## c-In₂O₃, silicon-silicon pair (Si_In–Si_In), q = +2, point group C1
r²SCAN results
remark: further local modes may be missing
mean Si–O distance over 4 neighbors of the defect Si with the longer nearest-O distance: 1.687 angstrom
average Si–O bond length (4 bonds) for the defect Si atom closer to its nearest O: 1.684 angstrom
total spin moment m_spin: 0 μ_B